DFT results

Q: What does RPBE give for Pd at the Σ17 (530)[001] symmetric tilt grain boundary in bcc Mo (one solute atom per 0.87 nm²) (remark: the same calculation in r2SCAN missed its lab check)?
A: The E_seg at the most favorable segregation site, relative to a substitutional site in bulk Mo (negative if bound) is -1.11 eV.